First-principles data

crystal & symmetry & method & formation energy from the elements [eV per atom] \\
\hline
TaTiSi2As2 & P4mm & optB88-vdW & -0.51 \\